First-principles data

1. BaAlGeH (P3m1), (0001) surface: r²SCAN+rVV10 (remark: may be polar) surface energy σ 1.07 J/m2
2. cubic Au2ZnZr (Fm-3m, no. 225): r²SCAN+rVV10 ρ 13.02 g/cm³, energy relative to competing phases 0 meV per atom, cohesive energy 4.33 eV per atom, D(E_F) 0.38 per eV per atom